{"formula": "Al4 Ho3 Sc2", "sg": "P63/mcm", "xc": "r2SCAN, for the best-conducting or the mean polarisation", "remark": "above a zero of ε1 at 2.37 eV that is too damped to count", "first plasmon energy Ep (best-conducting or mean polarisation) [eV]": 14.08}
{"formula": "Cu1 Ga4 Mg2", "sg": "P4/mmm", "xc": "r2SCAN, for the best-conducting or the mean polarisation", "first plasmon energy Ep (best-conducting or mean polarisation) [eV]": 13.76}
{"formula": "Cu1 F1 Se1", "sg": "P-1", "case": "wavelength: 633, thickness: 10", "xc": "r2SCAN, for the best-conducting or the mean polarisation", "remark": "above a zero of ε1 at 2.18 eV that is too damped to count", "first plasmon energy Ep (best-conducting or mean polarisation) [eV]": 16.54}
{"formula": "BiTaS2", "sg": "P63/mmc", "xc": "r2SCAN+rVV10, for the best-conducting or the mean polarisation", "remark": "above a zero of ε1 at 2.47 eV that is too damped to count", "first plasmon energy Ep (best-conducting or mean polarisation) [eV]": 19.96}